Formula  Symmetry  Functional  Remark  Result  lab value
Pb (001) in contact with AlF<sub>3</sub> (11−20)  -  r2SCAN+rVV10  this method failed a lab check: a work of adhesion's change between two substrates  work of separation 0.210 J/m^2; work of adhesion (limited to the metal's work of cohesion) 0.208 J/m^2; equilibrium contact angle 124 °  -
orthorhombic NiSi (111)/tetragonal NaMgAs (001)  -  r2SCAN+rVV10  -  smallest cross-interface atomic separation 2.38 angstrom; interface dipole barrier 2.24 eV  -
Fm-3m NbC(100) on Fm-3m HfC(100)  -  r2SCAN+rVV10  -  work of separation 4.21 J/m^2; smallest cross-interface atomic separation 2.25 angstrom; work function of NbC minus that of HfC -0.353 eV  -
hexagonal Zr (10-10)/cubic SrO (100)  -  r2SCAN+rVV10  -  smallest cross-interface atomic separation 2.14 angstrom; interface dipole barrier 3.19 eV  -
δ-Ni<sub>2</sub>Si (001)/chalcopyrite CuInTe<sub>2</sub> (110)  -  r2SCAN+rVV10  -  smallest cross-interface atomic separation 2.30 angstrom; interface dipole barrier 0.138 eV  -
hexagonal Zr<sub>5</sub>Si<sub>3</sub> (0001)/cubic Ca (111)  -  r2SCAN+rVV10  -  work of separation 1.82 J/m^2; smallest cross-interface atomic separation 2.93 angstrom; work function of Zr<sub>5</sub>Si<sub>3</sub> minus that of Ca 0.906 eV  -
trigonal Te (10-10)/tetragonal AgAlSe<sub>2</sub> (101)  -  r2SCAN+rVV10  -  work of separation 0.416 J/m^2; smallest cross-interface atomic separation 2.78 angstrom; interface dipole barrier -0.513 eV  -
(111)-oriented cubic Cu<sub>4</sub>Al surface  P2<sub>1</sub>3, no. 198  r2SCAN  -  surface energy σ 1.7 J/m^2  -
WSSe/ZnPS<sub>3</sub> bilayer  -  r2SCAN+rVV10  -  areal binding energy 15.9 meV Å⁻²; vertical distance between the layers 3.55 angstrom; interfacial dipole step ΔV 0.0470 eV  -
fcc Ag (111)/monoclinic HgCdO<sub>2</sub> (11-1)  -  r2SCAN+rVV10  this method failed a lab check: work of separation  work of separation 1.06 J/m^2  -
tetragonal Sn (110)/tetragonal Ca<sub>4</sub>As<sub>2</sub>O (001)  -  r2SCAN+rVV10  -  smallest cross-interface atomic separation 2.77 angstrom; interface dipole barrier 1.63 eV  -
chalcopyrite CdSiAs2  I-42d  r2SCAN  -  formation energy from the elements -0.2 eV/atom  formation enthalpy -74.5 kJ/mol